| crystal | symmetry | system | theory | remark | result |
|---|---|---|---|---|---|
| cubic Laves phase CaPd2 | - | DFT-r2SCAN optimised crystal structure | GGA-PBEsol | - | mean Fermi velocity 4.43 ×10⁵ m/s |
| gaseous Pd(O2CH) | - | name: (formato)palladium | binary-encounter-Bethe (BEB) theory on Hartree-Fock orbitals with an ωB97M-V threshold | not checked against measurements; Hartree-Fock's electronic state may differ from DFT's | total electron-impact ionization cross section at 70 eV 9.68 Å²; total electron-impact ionization cross section at 100 eV 9.90 Å²; total electron-impact ionization cross section at 200 eV 8.55 Å²; total electron-impact ionization cross section at 500 eV 5.40 Å²; total electron-impact ionization cross section at 1000 eV 3.38 Å² |
| Si-H bond cleavage in Si(OSiH3)3-H (cluster model of Si native oxide) by aqueous OH⁻ | - | extra explicit waters: 3, etchant: 1 M, mechanism: associative | r2SCAN-D4/SMD//B3LYP-D4 | this method missed its lab check | Gibbs energy barrier at 25 °C (largest rise from the reactants or any minimum reached first) 40.3 kJ/mol; log10 of the Eyring rate per bond in s⁻¹ (25 °C, 1 mol/L of etchant) 5.7 |
| two-atom system of uncharged B and Mg in free space | - | lowest-energy state found, classical scattering from the repulsive branch, as a function of c.m. collision energy | scalar-relativistic r2SCAN | not checked against measurements | momentum-transfer cross section (at 100 eV) 1.59 Å²; momentum-transfer cross section (at 300 eV) 0.769 Å²; momentum-transfer cross section (at 1000 eV) 0.297 Å²; momentum-transfer cross section (at 3000 eV) 0.0963 Å² |
| an isolated pair of neutral S and Ba atoms | - | lowest electronic state found, relative to the separate atoms | scalar-relativistic LDA | not checked against measurements | interaction energy (0.6 Å apart) 909.6 eV; interaction energy (0.7 Å apart) 547.4 eV; interaction energy (0.8 Å apart) 351.9 eV; interaction energy (0.9 Å apart) 238.9 eV; interaction energy (1 Å apart) 162.9 eV; interaction energy (1.1 Å apart) 111.3 eV |
| a-SiO2 with 4.1 Si-CH3 groups/nm² | - | etch step (*O)3Si(CH3) + HF(g) → (*O)3SiF + CH4(g) (HF replacing CH3), Si site with initial Si-O bond lengths of 1.61, 1.64 and 1.66 Å and Si-C of 1.84 Å, cleavage of the 1.84 Å bond, 1.45 nm² surface cell | rev-vdW-DF2//r2SCAN+rVV10 | r2SCAN+rVV10 missed its lab check on barriers; may include the release of crowding strain; one patch of a glass that a learned potential made; one site of one small amorphous model | activation barrier (from the adsorbed state) 1.96 eV; transition-state energy (relative to the separated reactants) 1.54 eV; reverse barrier (from the adsorbed products) 3.20 eV |
| layered hexagonal (held flat) GaN with As on 8.33% of the anion sites | - | Ga48N44As4 periodic cell, no epitaxial constraint, relaxed lattice | HSE06 on r2SCAN+rVV10 geometries | not checked against measurements | highest filled level relative to the wurtzite phase's (aligned at the anions) 0.17 eV; lowest empty level relative to the wurtzite phase's (aligned at the anions) -0.16 eV |
| Si3N4 (amorphous, surface NH2: 4.3 nm⁻², surface NH: 4.3 nm⁻²) | - | etch step (*N)2(*NH)Si(NH2) + HF(g) → (*N)2SiF(NH2)···*NH2 (HF adding across the Si-N back bond (to *NH), with a neighbouring group of the surface as the proton's relay), at the Si that starts bonded to N at 1.71, N at 1.71, N at 1.81 and N at 1.85 Å, 1.16 nm² cell | rev-vdW-DF2//r2SCAN+rVV10 | not checked against measurements; its edge-sharing tetrahedra may be unusually reactive; one patch of a glass that a learned potential made; one site of one small amorphous model; other bonds change too; the surface is metastable, as it has a lower form | reaction energy (from the separated reactants to the product) -2.71 eV |
| CHCHCHCCCO adsorbed on the Ru (10-11) facet | - | - | rev-vdW-DF2 | - | net Bader charge on the adsorbate -1.27 e; work function change on adsorption (one adsorbate per 0.93 nm²) -0.34 eV; highest harmonic wavenumber of the adsorbate 3064 cm-1 |
| ScPt2Si | Cmcm | r²SCAN meta-GGA geometry, axes labelled b, c, a from longest to shortest | LAK + Boltzmann transport with a constant relaxation time | the same calculation in r2SCAN missed its lab check on Hall coefficients for a constant mean free path; a component's sign depends on the scattering that is assumed; so anisotropic that a polycrystal's value can lie far from the mean | ordinary weak-field Hall coefficient at 295 K (negative if electron-like) (field along a) -2.58 ×10⁻¹⁰ m³/C; ordinary weak-field Hall coefficient at 295 K (negative if electron-like) (field along b) 2.33 ×10⁻¹⁰ m³/C; ordinary weak-field Hall coefficient at 295 K (negative if electron-like) (field along c) 2.34 ×10⁻¹⁰ m³/C; ordinary weak-field Hall coefficient at 295 K (negative if electron-like) (averaged over directions) 0.697 ×10⁻¹⁰ m³/C |
| zinc-blende GaAs | F-43m | interstitial Si, charge +2 | r²SCAN | - | on-site force constant of Si (in any direction) 6.3 eV/Å² |
| binding of Cl⁻ to [Mn(H2O)6]²⁺ in aqueous solution to form [MnCl(H2O)5]⁺ and H2O | - | - | LC-ωPBE-D3(BJ)/SMD//B3LYP-D4 with no outer waters | the same calculation in ωB97M-V/SMD missed its lab check; the method's mean absolute error on like measurements is 8.8 log units | log10 of the binding constant at 25 °C 8.9 |
| (0001)-oriented α-Al2O3 with its surface hydroxylated to 15.3 bridging OH per nm² | - | Cl atom (in BCl2; bonded to B; accepting an H bond from O; one of 2 alike) of the adsorbed product of the step O-H* + BCl3 → O-BCl2* + HCl, surface coverage 0.73 nm⁻² | PBEsol ΔSCF on r2SCAN+rVV10 geometries | not checked against measurements; the product may have lower forms | core-level Cl 2p3/2 binding-energy shift (relative to Cl bonded to B in gaseous BCl3) -2.05 eV |
| (Mg, Hf) co-doped layered hexagonal GaN with 8.33% Mg and 8.33% Hf on the cation sites, layers held flat | - | fully relaxed, single Ga40Mg4Hf4N48 SQS | r²SCAN | not checked against measurements | energy relative to the wurtzite phase 348.3 meV per formula unit |
| SiCl3F adsorbed on the (110) facet of Mo5Si3 with Si as the terminating layer | - | - | r2SCAN+rVV10//rev-vdW-DF2 | the same calculation in rev-vdW-DF2 missed its lab check on binding energies | harmonic free energy of adsorption at 10 Pa (200 °C) 0.80 eV; harmonic free energy of adsorption at 10 Pa (300 °C) 1.04 eV; harmonic free energy of adsorption at 10 Pa (400 °C) 1.27 eV |
| amorphous InGaZnO_x (In/Ga/Zn molar ratio 1/3/6) | - | H atom (of a hydroxyl; nearest O at 0.988 and 1.82 Å; its O has Ga at 1.89 Å (which has 3 O), Ga at 1.95 Å (4 O)) at an O vacancy holding two H (charge +2; as one H on metal and a hydroxyl; the missing O was bonded to 1 Ga and 3 Zn; nearest metals Ga at 1.7 Å, Zn at 2.0 Å, Zn at 2.1 Å, Zn at 2.4 Å and Ga at 3.3 Å) | HSE06 on r2SCAN geometries | such values missed their lab check, which had only other elements; a learned potential made the glass; includes a lasting rearrangement of the glass | quadrupole coupling C_Q of ²H 0.229 MHz; field-gradient asymmetry η 0.11 |
| InGaZnO4 | P2/m | Ir on the Ga site, Ga and Zn ordered in rows, charge +2, atom: Ga with 5 O at 1.86 to 2.39 Å, 3.2 Å from the defect | r²SCAN | - | Bader charge of Ga (ground state) 1.90 e; change in the Bader charge of Ga (from the perfect crystal) -0.03 e |
| bare Mo(110) | - | reaction SiMe3(NMe2) → C5H14NSi* + H* (by C-H scission; SiMe3(NMe2) = (dimethylamino)trimethylsilane), 1.12 nm² cell | r2SCAN+rVV10 | not checked against measurements | reaction energy (from the separated reactants to the adsorbed products, with the surface annealed) -2.35 eV |
| β-Ga2O3 (C2/m) with Cl on 2.78% of the O sites (1.6×10²¹ cm⁻³) | - | periodic array of neutral dopants, site beside 3 Ga (1 of them tetrahedral), at the undoped r2SCAN lattice, site symmetry m, no spin-orbit coupling | HSE06 on r2SCAN geometries | not checked against measurements | Fermi level above the conduction band edge (undoped host with as many electrons in rigid bands) 1.371 eV; density of states at the Fermi level (undoped host with as many electrons in rigid bands) 2.2e+21 per eV per cm³ |
| Ta | Im-3m | Co migration by the vacancy mechanism, on Ta's site, paired with a vacancy of Ta | optB86b-vdW on r2SCAN geometries | - | magnetic moment of Co (at the transition state) 0.74 μB |
| SiH3 adsorbed on Ni/Si-terminated NiSi(111) | - | 1.16 nm² of surface per periodic cell | rev-vdW-DF2 | - | work function (0.9 per nm²) 4.89 eV; mean Bader charge per adsorbate (0.9 per nm²) 0.07 e; work function (2.6 per nm²) 4.67 eV; mean Bader charge per adsorbate (2.6 per nm²) 0.03 e; work function (3.5 per nm²) 4.59 eV; mean Bader charge per adsorbate (3.5 per nm²) 0.00 e |
| α-MoTe2 | - | C at an interstitial site | r2SCAN+rVV10 with HSE06 band edges | a lower state may be missing; a charge may not be stable | transition level above valence band (+2/+1) 0.34 eV; transition level below conduction band (+2/+1) 0.85 eV; transition level above valence band (+1/0) 0.35 eV; transition level below conduction band (+1/0) 0.83 eV |
| zinc blende InP | F-43m | Ni at an interstitial site | DD-RSH-CAM | a lower state may be missing; this method missed its lab check on levels | zero phonon line (electron capture at charge +2) 0.75 eV |
| free-standing (101) slab of tetragonal (P42/nmc) Hf0.5Zr0.5O2 with 5 cation layers | - | indexed with a = 3.6 Å, b = 3.6 Å, c = 5.2 Å, alternating Hf/Zr layers, coverage of 3 HCl per 45 Å² surface cell on each side | PBEsol on r2SCAN+rVV10 geometries | not checked against measurements | energy of the crystal that it was cut from relative to the bulk monoclinic (P21/c) phase 106.6 meV per cation |